We ran r2SCAN on ε-bismuth oxide(100) surface (space group Pccn) (top layer Bi, then O, from the bulk band edges) and found that its valence band maximum below the vacuum level is 5.11 eV.
We ran r2SCAN on the (111) surface of ZnAl2Se4 (space group Fd-3m) (ending in half a plane of Al over Se, from the bulk band edges) and found that its valence band maximum below the vacuum level is 6.85 eV.
We ran HSE06 on the (11-20) surface plane of black dioptase (copper metasilicate) (top layer 2 O, then Si, from the bulk band edges) and found that its valence band maximum below the vacuum level is 9.52 eV.
When Bi2Ga4O9(001) surface (space group Pbam) (top layer a half-occupied layer of Bi2O2, then 2 O, from the bulk band edges) is calculated with r2SCAN, the valence band maximum below the vacuum level is 5.39 eV.
We ran r2SCAN+U on SrMnF6(01-12) surface (space group R-3m) (top layer F, then 2 F, from the bulk band edges) and found that its valence band maximum below the vacuum level is 9.34 eV.
We ran r2SCAN+rVV10 on TiSnO3(100) surface (space group P21/m) (top layer Sn, then O, from the bulk band edges) and found that its valence band maximum below the vacuum level is 5.31 eV.
We ran HSE06 on (H3O)Al(H5O2)F5·2H2O(010) surface (space group Pc) (top layer a half-occupied layer of H4F2, then 2 H, from the bulk band edges) and found that its valence band maximum below the vacuum level is 9.63 eV.
When the (21-34) surface of La6MoO12 (space group R-3) (ending in 2 O over La6MoO8, from the bulk band edges) is calculated with HSE06, the valence band maximum below the vacuum level is 5.71 eV.
When BaCrF5(010) surface (space group P212121) (top layer F, then 2 F, from the bulk band edges) is calculated with HSE06, the valence band maximum below the vacuum level is 8.12 eV.
We ran HSE06 on stannous sulfate(010) surface (space group P-1) (top layer O, then O and Sn, from the bulk band edges) and found that its valence band maximum below the vacuum level is 6.34 eV.
We ran r2SCAN on magnesium niobate(100) surface (space group P42/mnm) (top layer 3 O, then MgNb2, from the bulk band edges) and found that its valence band maximum below the vacuum level is 7.97 eV.
We ran HSE06 on Zn3Mn3O8(11-1) surface (space group C2/m) (top layer Zn, then 2 O, from the bulk band edges) and found that its valence band maximum below the vacuum level is 4.88 eV.